Computed values

α-cristobalite SiO2(101) with 4.9 single silanols per nm², band of the Si-O stretch of OH bonded to Si (mixed with the bend of OH bonded to Si; motion of the slab's own bonds; 4 modes per cell) at the reacting site before the step O-H* + Hf(NEtMe)4 → O-Hf(NEtMe)3* + HNEtMe, 1.6 nm² cell by rev-vdW-DF2 (remark: not checked against measurements) -> infrared intensity (per cell, field normal to the surface) 320 km/mol
otherwise H-saturated Si(110) surface, band of the twist of SiH2 bonded to two Si (mixed with the rock of SiH3 bonded to Si; one mode per cell) at the reacting site before the step Si2H5* → SiH* + SiH4(g) (at two bonded surface atoms (Si-Si2H5 and Si-H)), 1.3 nm² cell by rev-vdW-DF2 (remark: not checked against measurements) -> infrared intensity (per cell, field normal to the surface) 1.4 km/mol
β-Si3N4(0001) with surface densities of 6.0 nm⁻² for NH2 and 6.0 nm⁻² for NH, band of the antisymmetric Mo-F stretch of F bonded to Mo (mixed with the wag of NH2 bonded to Si; motion of the slab's own bonds; 5 modes per cell) at the reacting site before the step N-MoF5* + N2H4 → N-MoF4(NHNH2)* + HF (earlier: MoF6 binds at N-H and loses F as HF; one surface proton had also moved), 1.5 nm² cell by rev-vdW-DF2 (remark: not checked against measurements; less sure, as it couples to atoms that were held) -> infrared intensity (per cell, field normal to the surface) 51 km/mol
hydroxylated α-Al2O3(0001) surface with 15.3 bridging OH groups per nm², band of the O-H stretch of weakly hydrogen-bonded OH bonded to two Al (3 modes per cell) at the reacting site before the step O-H* + O-HfCl3* → (O)2HfCl2* + HCl (earlier: HfCl4 binds at O-H and loses Cl as HCl), 1.4 nm² cell by r2SCAN+rVV10 (remark: not checked against measurements) -> infrared intensity (per cell, field normal to the surface) 240 km/mol
pristine Co(0001), band of the C-C stretch of CH3 bonded to C (mixed with the rock of CH3 bonded to C; skeletal bend at S bonded to C and three Co; one mode per cell) at the reacting site after the step EtSH → SEt* + H* (EtSH dissociates at a bond to H), 0.8 nm² cell by rev-vdW-DF2 (remark: not checked against measurements; the product may have lower forms) -> infrared intensity (per cell, field normal to the surface) 0.9 km/mol
Ge(100)-(2×1), with one OH and one H on each dimer, and every OH on the same side of the row, band of the Ge-O stretch of OH bonded to Ge (3 modes per cell) at the reacting site before the step O-H* + SiMe3(NMe2) → O-SiMe3* + HNMe2, 1.3 nm² cell by DFT-PBEsol (remark: not checked against measurements) -> infrared intensity (per cell, field normal to the surface) 79 km/mol
saturated AlN(10-10) with one Al–NH2 bond per topmost Al and one N–H bond per topmost N, band of the rock of CH3 bonded to Si (the highest in wavenumber of 3 such; 3 modes per cell) at the reacting site after the step N-H* + SiMe3(NMe2) → N-SiMe3* + HNMe2, 0.9 nm² cell by DFT-PBEsol (remark: not checked against measurements; the product may have lower forms) -> infrared intensity (per cell, field normal to the surface) 13 km/mol
hydroxylated monoclinic HfO2(-111), with 2.3 terminal OH and 2.3 bridging OH per nm², band of the Hf-O stretch of OH bonded to Hf (mixed with the torsion of OH bonded to Hf; one mode per cell) at the reacting site after the step (O)2HfCl2* + H2O → (O)2HfCl(OH)* + HCl (earlier: HfCl4 binds at O-H and loses Cl as HCl, then the grafted group loses Cl as HCl to another O-H), 1.3 nm² cell by rev-vdW-DF2 (remark: not checked against measurements; the product may have lower forms) -> infrared intensity (per cell, field normal to the surface) 1.4 km/mol
pristine Ru(0001), band of the C-H stretch of CH3 bonded to N (the 3rd highest in wavenumber of 5 such; one mode per cell) at the reacting site after the step Hf(NMe2)4 → Hf(NMe2)3* + NMe2*, 1.0 nm² cell by DFT-PBEsol (remark: not checked against measurements; the product may have lower forms) -> infrared intensity (per cell, field normal to the surface) 0.0 km/mol